Compound & Symmetry & Case & Functional & Result \\
\hline
Sn$_{5}$Te$_{6}$ & R$\bar{3}$m, #166 & temperature: 300 & Boltzmann equation in PET-MAD, on a structure that the potential relaxed and DFT didn't & average fractional linewidth Γ/ω at T = 300 K from the phonon BTE with an ML potential 2.07 %; off-diagonal fraction κ$_{OD}$/κ$_{L}$ at 300 K (phonon Boltzmann transport, MLFF) 12.51 %; four-phonon scattering rate normalized to the total rate for heat-carrying phonons at 300 K (BTE with MLP force constants) 11.5 %; phonon mean-free-path at a normalised accumulated thermal conductivity of 0.5 at 300 K (Peierls–Boltzmann equation, ML interatomic potential) 13.6 nm \\
Cd$_{2}$SO$_{4}$F$_{2}$ & C2/c, #15 & temperature: 300 & Boltzmann equation in PET-MAD, on a structure that the potential relaxed and DFT didn't & average fractional linewidth Γ/ω at T = 300 K from the phonon BTE with an ML potential 15.40 % \\
CrTiSbO$_{6}$ & P4$_{2}$nm, #102 & temperature: 300, grain: 50 & Boltzmann equation in PET-OMat, on a structure that the potential relaxed and DFT didn't & average fractional linewidth Γ/ω at T = 300 K from the phonon BTE with an ML potential 1.27 %; off-diagonal fraction κ$_{OD}$/κ$_{L}$ at 300 K (phonon Boltzmann transport, MLFF) 3.13 %; four-phonon scattering rate normalized to the total rate for heat-carrying phonons at 300 K (BTE with MLP force constants) 3.6 %; phonon mean-free-path at a normalised accumulated thermal conductivity of 0.5 at 300 K (Peierls–Boltzmann equation, ML interatomic potential) 64.1 nm \\
ZrTe$_{4}$ & P4/mcc, #124 & temperature: 300 & Boltzmann equation in PET-MAD, on a structure that the potential relaxed and DFT didn't & average fractional linewidth Γ/ω at T = 300 K from the phonon BTE with an ML potential 1.55 %; off-diagonal fraction κ$_{OD}$/κ$_{L}$ at 300 K (phonon Boltzmann transport, MLFF) 1.49 %; four-phonon scattering rate normalized to the total rate for heat-carrying phonons at 300 K (BTE with MLP force constants) 5.4 %; phonon mean-free-path at a normalised accumulated thermal conductivity of 0.5 at 300 K (Peierls–Boltzmann equation, ML interatomic potential) 66.4 nm \\
Bi$_{6}$NpO$_{12}$ & R$\bar{3}$, #148 & temperature: 300, grain: 50 & Boltzmann equation in PET-OMat, on a structure that the potential relaxed and DFT didn't & average fractional linewidth Γ/ω at T = 300 K from the phonon BTE with an ML potential 6.84 %; off-diagonal fraction κ$_{OD}$/κ$_{L}$ at 300 K (phonon Boltzmann transport, MLFF) 37.14 %; four-phonon scattering rate normalized to the total rate for heat-carrying phonons at 300 K (BTE with MLP force constants) 17.0 %; phonon mean-free-path at a normalised accumulated thermal conductivity of 0.5 at 300 K (Peierls–Boltzmann equation, ML interatomic potential) 10.9 nm \\
Cs2SnCl6 & Fm-3m & temperature: 300 & Boltzmann equation in PET-MAD, on a structure that the potential relaxed and DFT didn't & average fractional linewidth Γ/ω at T = 300 K from the phonon BTE with an ML potential 8.32 % \\
Ba$_{5}$(BO$_{3}$)$_{3}$(CN) & C222$_{1}$, #20 & temperature: 300 & Boltzmann equation in PET-MAD, on a structure that the potential relaxed and DFT didn't & average fractional linewidth Γ/ω at T = 300 K from the phonon BTE with an ML potential 35.53 % \\
SrNi4O8 & R-3m & temperature: 300 & Boltzmann equation in PET-OMat, on a structure that the potential relaxed and DFT didn't & average fractional linewidth Γ/ω at T = 300 K from the phonon BTE with an ML potential 1.74 %; off-diagonal fraction κ$_{OD}$/κ$_{L}$ at 300 K (phonon Boltzmann transport, MLFF) 7.86 %; four-phonon scattering rate normalized to the total rate for heat-carrying phonons at 300 K (BTE with MLP force constants) 1.8 %; phonon mean-free-path at a normalised accumulated thermal conductivity of 0.5 at 300 K (Peierls–Boltzmann equation, ML interatomic potential) 12.1 nm \\
CuVSbO$_{6}$ & Pc, #7 & temperature: 300 & Boltzmann equation in PET-OMat, on a structure that the potential relaxed and DFT didn't & average fractional linewidth Γ/ω at T = 300 K from the phonon BTE with an ML potential 2.99 %; off-diagonal fraction κ$_{OD}$/κ$_{L}$ at 300 K (phonon Boltzmann transport, MLFF) 14.93 %; four-phonon scattering rate normalized to the total rate for heat-carrying phonons at 300 K (BTE with MLP force constants) 7.2 %; phonon mean-free-path at a normalised accumulated thermal conductivity of 0.5 at 300 K (Peierls–Boltzmann equation, ML interatomic potential) 21.3 nm \\
IrVO$_{5}$ & C2/c, #15 & temperature: 300 & Boltzmann equation in PET-OMat, on a structure that the potential relaxed and DFT didn't & average fractional linewidth Γ/ω at T = 300 K from the phonon BTE with an ML potential 1.86 %; off-diagonal fraction κ$_{OD}$/κ$_{L}$ at 300 K (phonon Boltzmann transport, MLFF) 3.67 %; four-phonon scattering rate normalized to the total rate for heat-carrying phonons at 300 K (BTE with MLP force constants) 10.6 %; phonon mean-free-path at a normalised accumulated thermal conductivity of 0.5 at 300 K (Peierls–Boltzmann equation, ML interatomic potential) 35.9 nm \\
Pt$_{2}$Se$_{3}$ & R$\bar{3}$m, #166 & temperature: 300, grain: 50 & Boltzmann equation in PET-MAD, on a structure that the potential relaxed and DFT didn't & average fractional linewidth Γ/ω at T = 300 K from the phonon BTE with an ML potential 0.52 %; off-diagonal fraction κ$_{OD}$/κ$_{L}$ at 300 K (phonon Boltzmann transport, MLFF) 0.95 %; four-phonon scattering rate normalized to the total rate for heat-carrying phonons at 300 K (BTE with MLP force constants) 5.1 %; phonon mean-free-path at a normalised accumulated thermal conductivity of 0.5 at 300 K (Peierls–Boltzmann equation, ML interatomic potential) 77.6 nm \\
Li$_{5}$InS$_{4}$ & P2$_{1}$/m, #11 & temperature: 300 & Boltzmann equation in PET-MAD, on a structure that the potential relaxed and DFT didn't & average fractional linewidth Γ/ω at T = 300 K from the phonon BTE with an ML potential 29.03 % \\